We ran DFT (r2SCAN) on KTaSe2 (space group P63/mmc, #194) and found that its elastic constant C13 is 32.31 GPa, its elastic constant C33 is 136.2 GPa, its elastic constant C44 is 40.79 GPa, its Poisson's ratio (Hill average) is 0.233, its longitudinal speed of sound in a polycrystal is 4.248 km/s and its transverse speed of sound in a polycrystal is 2.508 km/s.
When ScTiP2 (space group R-3m) is calculated with DFT-PBEsol, the elastic constant C13 is 90.43 GPa, the elastic constant C33 is 194.6 GPa, the elastic constant C44 is 104.9 GPa, the Poisson's ratio (Hill average) is 0.246, the longitudinal speed of sound in a polycrystal is 7.600 km/s and the transverse speed of sound in a polycrystal is 4.410 km/s.
When In3AlGa2P3Sb3 (space group P31m, #157) is calculated with DFT (r2SCAN), the elastic constant C13 is 27.91 GPa, the elastic constant C33 is 132.4 GPa, the elastic constant C44 is 25.94 GPa, the Poisson's ratio (Hill average) is 0.268, the Vickers hardness (empirical estimate) is 5.020 GPa and the longitudinal speed of sound in a polycrystal is 4.619 km/s.
When Ca3STe2 (space group P-3m1, #164) is calculated with DFT-PBEsol, the elastic constant C13 is 31.26 GPa, the elastic constant C33 is 75.94 GPa, the elastic constant C44 is 37.33 GPa, the Poisson's ratio (Hill average) is 0.237, the longitudinal speed of sound in a polycrystal is 4.595 km/s and the transverse speed of sound in a polycrystal is 2.696 km/s.
We ran DFT (r2SCAN) on NbNi2Al (space group P4/mmm, #123) (on the lattice of NbPd2Al) and found that its elastic constant C13 is 62.17 GPa, its elastic constant C33 is 115.2 GPa, its elastic constant C44 is 72.65 GPa, its Poisson's ratio (Hill average) is 0.256, its longitudinal speed of sound in a polycrystal is 4.869 km/s and its transverse speed of sound in a polycrystal is 2.790 km/s.
We ran DFT (r2SCAN) on Ba2CoAl (space group R3m, #160) and found that its elastic constant C13 is 4.52 GPa, its elastic constant C33 is 24.94 GPa, its elastic constant C44 is 1.24 GPa, its Poisson's ratio (Hill average) is 0.396, its longitudinal speed of sound in a polycrystal is 2.250 km/s and its transverse speed of sound in a polycrystal is 0.934 km/s.
We ran DFT-PBEsol on MgLi2GeS4 (space group I-42m, #121) (on the lattice of MgLi2SnS4) and found that its elastic constant C13 is 22.73 GPa, its elastic constant C33 is 40.61 GPa, its elastic constant C44 is 21.23 GPa, its Poisson's ratio (Hill average) is 0.269, its longitudinal speed of sound in a polycrystal is 4.971 km/s and its transverse speed of sound in a polycrystal is 2.794 km/s.
We ran DFT (r2SCAN) on EuCu4P3 (space group P4/mmm, #123) and found that its elastic constant C13 is 81.72 GPa, its elastic constant C33 is 174.0 GPa, its elastic constant C44 is 68.80 GPa, its largest spin moment on one atom is 6.760 μB, its Poisson's ratio (Hill average) is 0.279 and its longitudinal speed of sound in a polycrystal is 5.201 km/s.
We ran HISS on Cs2K2Mg4Sb3As (space group I4mm) and found that its elastic constant C13 is 11.75 GPa, its elastic constant C33 is 21.36 GPa, its elastic constant C44 is 8.33 GPa, its Poisson's ratio (Hill average) is 0.233, its longitudinal speed of sound in a polycrystal is 3.182 km/s and its transverse speed of sound in a polycrystal is 1.878 km/s.
When Pt8Ni (space group I4/mmm, #139) is calculated with DFT-PBEsol, the elastic constant C13 is 240.1 GPa, the elastic constant C33 is 359.5 GPa, the elastic constant C44 is 102.4 GPa, the largest spin moment on one atom is 0.811 μB, the Poisson's ratio (Hill average) is 0.365 and the longitudinal speed of sound in a polycrystal is 4.368 km/s.
We ran DFT-PBEsol on zirconium orthogermanate (space group I41/amd, #141) and found that its elastic constant C13 is 142.4 GPa, its elastic constant C33 is 436.0 GPa, its elastic constant C44 is 85.90 GPa, its Poisson's ratio (Hill average) is 0.319, its longitudinal speed of sound in a polycrystal is 7.688 km/s and its transverse speed of sound in a polycrystal is 3.963 km/s.
When TaAu3 (space group I4/mmm, #139) is calculated with DFT (r2SCAN), the elastic constant C13 is 187.6 GPa, the elastic constant C33 is 230.6 GPa, the elastic constant C44 is 97.60 GPa, the Poisson's ratio (Hill average) is 0.380, the longitudinal speed of sound in a polycrystal is 3.801 km/s and the transverse speed of sound in a polycrystal is 1.673 km/s.
When NaAlSiSe4 (space group I-4) is calculated with DFT-PBEsol, the elastic constant C13 is 17.96 GPa, the elastic constant C33 is 24.07 GPa, the elastic constant C44 is 16.49 GPa, the Poisson's ratio (Hill average) is 0.278, the longitudinal speed of sound in a polycrystal is 3.244 km/s and the transverse speed of sound in a polycrystal is 1.798 km/s.
We ran rVV10 on EuRuAs (space group P4/nmm) and found that its elastic constant C13 is 49.15 GPa, its elastic constant C33 is 86.88 GPa, its elastic constant C44 is 34.60 GPa, its largest spin moment on one atom is 6.888 μB, its Poisson's ratio (Hill average) is 0.258 and its longitudinal speed of sound in a polycrystal is 3.902 km/s.
We ran DFT (r2SCAN) on TaCr2AlC2 (space group P63/mmc, #194) and found that its elastic constant C13 is 93.49 GPa, its elastic constant C33 is 322.5 GPa, its elastic constant C44 is 110.1 GPa, its largest spin moment on one atom is 1.940 μB, its Poisson's ratio (Hill average) is 0.241 and its longitudinal speed of sound in a polycrystal is 6.499 km/s.
When CdSnTe2 (space group P4/mmm, #123) (on the lattice of PbSnTe2) is calculated with DFT-PBEsol, the elastic constant C13 is 13.46 GPa, the elastic constant C33 is 61.42 GPa, the elastic constant C44 is 15.02 GPa, the Poisson's ratio (Hill average) is 0.243, the longitudinal speed of sound in a polycrystal is 2.928 km/s and the transverse speed of sound in a polycrystal is 1.706 km/s.
We ran DFT (LDA) on CsMg4SbBi2 (space group P4/mmm, #123) and found that its elastic constant C13 is 15.59 GPa, its elastic constant C33 is 40.27 GPa, its elastic constant C44 is 15.59 GPa, its Poisson's ratio (Hill average) is 0.237, its longitudinal speed of sound in a polycrystal is 3.193 km/s and its transverse speed of sound in a polycrystal is 1.874 km/s.
When MgNa2SnTe4 (space group I-4, #82) is calculated with hybrid DFT (HSE06) (remark: doubtful: it relaxed to a cell whose proportions differ from the given one's by over 8%), the elastic constant C13 is 18.77 GPa, the elastic constant C33 is 18.27 GPa, the elastic constant C44 is 10.26 GPa, the Poisson's ratio (Hill average) is 0.363, the longitudinal speed of sound in a polycrystal is 2.715 km/s and the transverse speed of sound in a polycrystal is 1.258 km/s.
When Au2PdIn (space group I4/mmm, #139) is calculated with hybrid DFT (HSE06), the elastic constant C13 is 109.3 GPa, the elastic constant C33 is 143.5 GPa, the elastic constant C44 is 21.71 GPa and the Poisson's ratio (Hill average) is 0.415.
We ran DFT (r2SCAN) on Lu2SiSe (space group R-3m, #166) and found that its elastic constant C13 is 44.08 GPa, its elastic constant C33 is 133.8 GPa, its elastic constant C44 is 62.92 GPa, its Poisson's ratio (Hill average) is 0.219, its longitudinal speed of sound in a polycrystal is 4.093 km/s and its transverse speed of sound in a polycrystal is 2.456 km/s.
We ran DFT (r2SCAN) on Hf2VRu (space group P4/mmm) (on the lattice of Hf2TaRu) and found that its elastic constant C13 is 78.71 GPa, its elastic constant C33 is 162.4 GPa, its elastic constant C44 is 72.18 GPa, its Poisson's ratio (Hill average) is 0.265, its longitudinal speed of sound in a polycrystal is 4.343 km/s and its transverse speed of sound in a polycrystal is 2.456 km/s.
We ran DFT-PBEsol on Zr4FeIr3 (space group I4/mmm, #139) and found that its elastic constant C13 is 175.4 GPa, its elastic constant C33 is 206.8 GPa, its elastic constant C44 is 57.92 GPa, its largest spin moment on one atom is 1.690 μB, its Poisson's ratio (Hill average) is 0.397 and its longitudinal speed of sound in a polycrystal is 4.511 km/s.
When MgHgZnS3 (space group P3m1) is calculated with DFT-PBEsol, the elastic constant C13 is 44.05 GPa, the elastic constant C33 is 107.9 GPa, the elastic constant C44 is 17.08 GPa, the Poisson's ratio (Hill average) is 0.358, the longitudinal speed of sound in a polycrystal is 4.349 km/s and the transverse speed of sound in a polycrystal is 2.045 km/s.
We ran DFT (r2SCAN) on Ta2CrGe3C6 (space group P3m1, #156) and found that its elastic constant C13 is 91.87 GPa, its elastic constant C33 is 343.4 GPa, its elastic constant C44 is 60.19 GPa, its largest spin moment on one atom is 2.126 μB, its Poisson's ratio (Hill average) is 0.279 and its longitudinal speed of sound in a polycrystal is 6.313 km/s.